Ca6GaGe2 (space group Immm) was studied in r2SCAN, where its average net Bader charge per Ca atom equals 1.22 e, its average net Bader charge per Ga atom equals -2.50 e and its average net Bader charge per Ge atom equals -2.15 e. Au6 Ca5 Ga4 (space group Cm, #8) was studied in r2SCAN, where its average net Bader charge per Ca atom equals 1.43 e, its average net Bader charge per Au atom equals -1.13 e and its average net Bader charge per Ga atom equals -0.09 e. Ir4 La3 Sc7 (space group C2/m, #12) was studied in r2SCAN, where its average net Bader charge per La atom equals 1.16 e, its average net Bader charge per Sc atom equals 1.13 e and its average net Bader charge per Ir atom equals -2.84 e. ordered Mg₀.₅Cd₀.₅Se (space group Pmn2₁, #31) was studied in r2SCAN+rVV10, where its average net Bader charge per Mg atom equals 1.67 e, its average net Bader charge per Cd atom equals 0.79 e and its average net Bader charge per Se atom equals -1.23 e. Cr2 Ni3 O24 P6 V1 (space group R3, #146) was studied in r2SCAN+U, where its average net Bader charge per Ni atom equals 1.51 e, its average net Bader charge per Cr atom equals 2.01 e, its average net Bader charge per V atom equals 2.42 e, its average net Bader charge per P atom equals 3.89 e and its average net Bader charge per O atom equals -1.43 e. Ca1 Co1 In5 (space group P4/mmm, #123) was studied in r2SCAN, where its average net Bader charge per Ca atom equals 1.27 e, its average net Bader charge per Co atom equals -0.44 e and its average net Bader charge per In atom equals -0.17 e. Within r2SCAN, Co1 Ir1 Mn1 W1 (space group Pmmm, #47) is found to have an average net Bader charge per W atom of 0.70 e, an average net Bader charge per Mn atom of 0.52 e, an average net Bader charge per Co atom of -0.05 e and an average net Bader charge per Ir atom of -1.17 e. Within r2SCAN, Fe1 Ga5 Sc1 (space group P4/mmm, #123) is found to have an average net Bader charge per Sc atom of 1.43 e, an average net Bader charge per Fe atom of -0.24 e and an average net Bader charge per Ga atom of -0.24 e. Within r2SCAN, Ca2 Mg6 Zn3 (space group P6̄2m, #189) is found to have an average net Bader charge per Ca atom of 1.38 e, an average net Bader charge per Mg atom of 0.82 e and an average net Bader charge per Zn atom of -2.57 e. Within r2SCAN, Ca1 O3 Si1 (space group C2/m, #12) is found to have an average net Bader charge per Ca atom of 1.64 e, an average net Bader charge per Si atom of 3.31 e and an average net Bader charge per O atom of -1.65 e. Ag2 Sr1 Zn2 (space group P4/nmm, #129) was studied in r2SCAN, where its average net Bader charge per Sr atom equals 1.42 e, its average net Bader charge per Ag atom equals -0.67 e and its average net Bader charge per Zn atom equals -0.04 e. Within r2SCAN, Al17 La2 (space group R3̄m, #166) is found to have an average net Bader charge per La atom of 1.32 e and an average net Bader charge per Al atom of -0.15 e.